{"compound": "amorphous InGaZnO4", "system": "Ga atom (bonded to 4 O at 1.81 to 1.91 Å), melt-quench model no. 1, without defects", "method": "HSE06 on r²SCAN geometries", "remark": "such values missed their lab check; a learned potential made the glass", "⁷¹Ga QCC (C_Q) [MHz]": 13.5}
{"compound": "gas-phase dissociative electron attachment e⁻ + ZnMeBr → ZnMe + Br⁻", "method": "PBE0-D3(BJ)//ωB97X-D3(BJ)", "remark": "not checked against measurements", "thermodynamic threshold (T = 0 K) [eV]": 0.82}
{"compound": "LuRh3B2", "space_group": "P6/mmm", "method": "DFT-PBEsol", "lattice parameter a [Å]": 5.3241, "length of lattice vector c [Å]": 3.0968}
{"compound": "antipolar Pbca HfO2 (100) slab in vacuum (6 cation layers)", "system": "2 adsorbed H2O per face per 26 Å² surface unit cell, indices based on a 10.0 × 5.2 × 5.0 Å unit cell", "method": "one-shot HSE06 on r²SCAN+rVV10 orbitals and geometries", "remark": "not checked against measurements; sensitive to the arrangement of H; the k-mesh can miss a band edge", "ionisation energy (mean of both faces) [eV]": 8.12, "χ (mean of both faces) [eV]": 1.83, "theoretical energy gap (counting any surface states) [eV]": 6.3}
{"compound": "gaseous SiF4(NMe3)", "system": "name: tetrafluoro(trimethylamine)silicon", "method": "ωB97M-V without VV10//ωB97X-D3(BJ)", "remark": "not checked against measurements", "static electronic polarizability (α_xx + α_yy + α_zz)/3 [Å3]": 10.4}
{"compound": "Al(acac)(CH3)2 adsorbed on Al/Sc-terminated Al3Sc(111)", "system": "acac: acetylacetonate", "method": "rev-vdW-DF2", "ΔZPVE on adsorption [eV]": -0.05, "net atoms-in-molecules (AIM) charge of the adsorbate [e]": -2.05, "work function shift on adsorption at 1 adsorbate per 2.03 nm² [eV]": -0.33, "harmonic ν_max of the adsorbate [cm⁻¹]": 3070}
{"compound": "pristine Ru(0001)", "system": "tricarbonyl(trimethylenemethane)ruthenium adsorbed on a full inhibitor layer of benzaldehyde (bound by benzaldehyde → C7H5O* + ½ H2; 2.5 per nm²), supercell area of 1.57 nm²", "method": "transition-state theory on r²SCAN+rVV10", "remark": "not checked against measurements; with estimated vibrations", "Arrhenius activation energy of molecular desorption at 250 °C [eV]": 0.65, "log10 of the prefactor of molecular desorption in s⁻¹ at 250 °C": 17.6, "base-10 logarithm of the rate constant for desorption of the intact molecule in s⁻¹ at 150 °C": 9.8, "base-10 logarithm of the rate constant for desorption of the intact molecule in s⁻¹ at 250 °C": 11.3, "base-10 logarithm of the rate constant for desorption of the intact molecule in s⁻¹ at 350 °C": 12.3}
{"compound": "c-BP", "system": "F-on-P substitution, charge q = 0, with off-site relaxation of F, n_def = 1×10²⁰ cm⁻³", "method": "HSE06 (partly with r²SCAN force constants) + T-matrix and Boltzmann transport", "remark": "the same calculation in r2SCAN missed its lab check; from a small supercell, whose images affect the defect strongly", "average mass-only phonon-defect scattering rate at 1.5 THz [ns⁻¹]": 0.0049, "average mass-only phonon-defect scattering rate at 2 THz [ns⁻¹]": 0.016, "average mass-only phonon-defect scattering rate at 3 THz [ns⁻¹]": 0.082, "average mass-only phonon-defect scattering rate at 4 THz [ns⁻¹]": 0.27, "average mass-only phonon-defect scattering rate at 6 THz [ns⁻¹]": 1.7, "average mass-only phonon-defect scattering rate at 8 THz [ns⁻¹]": 8.7}